Computed values

## rock-salt BaTe in Fm-3m, ε_[001] = -0.75%, uniaxial
PBE+D3(BJ) results
energy difference ΔE with respect to the unstrained lattice: 0.605 meV per atom
applied uniaxial stress (σ > 0 for tension): -0.604 GPa

## Zr2Ag in I4/mmm
EAM (force field) results
remark: doubtful: it relaxed to a cell whose proportions differ from the given one's by over 8%
min. optical phonon freq. at Γ (imag. as negative): 143.0 cm-1